First-principles data

isotropic Eliashberg theory in PBEsol gives MgRa₂ [#139] a superconducting transition temperature from isotropic Eliashberg theory of 0.0 K.
isotropic Eliashberg theory in PBEsol predicts that IrYC₂ [#38] has a superconducting transition temperature from isotropic Eliashberg theory of 0.4 K.
isotropic Eliashberg theory in PBEsol gives SnRhLi₂ [#216] a superconducting transition temperature from isotropic Eliashberg theory of 0.1 K.
isotropic Eliashberg theory in r2SCAN gives Sn₄YAs₅ [#87] a superconducting transition temperature from isotropic Eliashberg theory of 2.0 K.
isotropic Eliashberg theory in PBEsol predicts that Au₄CaNa [#216] has a superconducting transition temperature from isotropic Eliashberg theory of 0.0 K.
isotropic Eliashberg theory in PBEsol predicts that L12 Pt₃Y has a superconducting transition temperature from isotropic Eliashberg theory of 0.0 K.
isotropic Eliashberg theory in PBEsol predicts that Ti₃ON [#160] has a superconducting transition temperature from isotropic Eliashberg theory of 6.7 K.
isotropic Eliashberg theory in r2SCAN predicts that SrLaRh4 [F-43m] has a superconducting transition temperature from isotropic Eliashberg theory of 0.7 K.
isotropic Eliashberg theory in PBEsol gives BaCuSi [P-6m2] a superconducting transition temperature from isotropic Eliashberg theory of 1.3 K.
isotropic Eliashberg theory in PBEsol gives NbRh [P4/mmm] a superconducting transition temperature from isotropic Eliashberg theory of 5.3 K. When NbRh (P4/mmm) is measured, the superconducting temperature is 3.76 K (L1_0).
isotropic Eliashberg theory in PBEsol predicts that IrRbAs [#129] has a superconducting transition temperature from isotropic Eliashberg theory of 0.0 K.
isotropic Eliashberg theory in PBEsol gives Tc₃TaC [#221] a superconducting transition temperature from isotropic Eliashberg theory of 2.1 K.